Calculated properties

When ThMn12-type Be$_{12}$Ti is calculated with PW91, the density of states within about 0.4 eV of the Fermi energy is 0.221 states/eV per atom.

When Ti$_2$Si$_4$C$_5$ in R$\bar{3}$m is calculated with LDA, the density of states within about 0.4 eV of the Fermi energy is 0.241 states/eV per atom.

We ran revPBE on ordered HgS$_{0.125}$Te$_{0.875}$ in Pmmm and found that its density of states within about 0.4 eV of the Fermi energy is 0.466 states/eV per atom.

When TiTaW$_2$Co$_{12}$ in Amm2 ((001) plane strained biaxially by +1.5%, remaining dimensions unchanged) is calculated with PBE, the density of states within about 0.4 eV of the Fermi energy is 0.974 states/eV per atom.

When Nb$_2$Si$_4$C$_5$ in R$\bar{3}$m is calculated with r2SCAN+SOC, the density of states within about 0.4 eV of the Fermi energy is 0.197 states/eV per atom.

We ran PBE on TaNb2N3 in C2/m (at 10 GPa) and found that its density of states within about 0.4 eV of the Fermi energy is 0.375 states/eV per atom.

We ran PBE on ordered W$_{0.5}$Mo$_{0.5}$Te$_2$ in P2$_1$/m (under +1.5% shear between [010] and [001]) and found that its density of states within about 0.4 eV of the Fermi energy is 0.327 states/eV per atom.

When pyrite-type PdS$_2$ in Pa$\bar{3}$ is calculated with PBE, the density of states within about 0.4 eV of the Fermi energy is 0.596 states/eV per atom.

When ordered NbAs$_{0.5}$P$_{0.5}$ in Cm (+2% uniaxial strain parallel to [001]) is calculated with LDA, the density of states within about 0.4 eV of the Fermi energy is 0.276 states/eV per atom, the strain energy per atom is 4.540 meV per atom and the uniaxial tensile stress (negative in compression) is 4.467 GPa.

When HfZrTaN3 in P21/m is calculated with PBE, the density of states within about 0.4 eV of the Fermi energy is 0.347 states/eV per atom.

We ran PBEsol on Ir$_3$NiSi$_8$ in R$\bar{3}$m and found that its density of states within about 0.4 eV of the Fermi energy is 0.283 states/eV per atom.

When ordered In$_{0.5}$Al$_{0.5}$MnSn in P4mm (ferromagnetic) is calculated with PBEsol, the density of states within about 0.4 eV of the Fermi energy is 0.618 states/eV per atom, the spin polarisation of the electronic states near the Fermi level is -21.04 % and the largest single-site spin moment (m$_{max}$) is 2.917 Bohr magnetons.

When SbVS$_4$ in P6$_3$/mmc (cell parameters taken from SbVSe$_4$) is calculated with optB86b-vdW, the density of states within about 0.4 eV of the Fermi energy is 0.678 states/eV per atom, the spin polarisation of the electronic states near the Fermi level is 53.39 % and the largest single-site spin moment (m$_{max}$) is 1.122 Bohr magnetons.

We ran LAK on PdSeS in Pca2$_1$ (+2% isotropic strain within the (001) plane) (remark: doubtful) and found that its density of states within about 0.4 eV of the Fermi energy is 0.247 states/eV per atom.

When Sn$_2$Si$_4$C$_5$Ge in Pm is calculated with PBEsol, the density of states within about 0.4 eV of the Fermi energy is 0.094 states/eV per atom.

When CdNi$_3$O$_4$ in C2/m is calculated with PBEsol, the density of states within about 0.4 eV of the Fermi energy is 0.352 states/eV per atom and the largest single-site spin moment (m$_{max}$) is 1.440 Bohr magnetons.

When Sc$_2$YN$_3$ in P$\bar{3}$m1 is calculated with PBE, the density of states within about 0.4 eV of the Fermi energy is 0.036 states/eV per atom.

When Ti$_2$NbAlC$_2$ in P3m1 (at a pressure of 12 GPa) is calculated with r²SCAN, the density of states within about 0.4 eV of the Fermi energy is 0.291 states/eV per atom.

When InGaNAs in Pm is calculated with PBEsol, the density of states within about 0.4 eV of the Fermi energy is 0.114 states/eV per atom.

We ran LDA on NbMoS$_4$ in P$\bar{3}$m1 ((0001) plane strained biaxially by +1.6%, remaining dimensions unchanged) (remark: doubtful: the average over energy may be far from the value at the Fermi level itself, and can even change the other way) and found that its density of states within about 0.4 eV of the Fermi energy is 0.363 states/eV per atom.

We ran r²SCAN on NbSn3S8 in Cmmm (at 1.5 GPa) and found that its density of states within about 0.4 eV of the Fermi energy is 0.356 states/eV per atom.

When Ti$_5$Ge$_3$ in P6$_3$/mcm (-3% uniaxial strain parallel to [1$\bar{1}$00]) is calculated with PBEsol, the density of states within about 0.4 eV of the Fermi energy is 0.734 states/eV per atom, the strain energy per atom is 10.01 meV per atom and the uniaxial tensile stress (negative in compression) is -6.913 GPa.

When CuNiMn$_4$O$_8$ in F$\bar{4}$3m is calculated with MS2, the density of states within about 0.4 eV of the Fermi energy is 0.626 states/eV per atom, the spin polarisation of the electronic states near the Fermi level is -20.85 % and the largest single-site spin moment (m$_{max}$) is 2.300 Bohr magnetons.

When RuCo2Ni2Si10 in R-3m (+1% biaxial strain in the (0001) plane) is calculated with PBE, the density of states within about 0.4 eV of the Fermi energy is 0.276 states/eV per atom.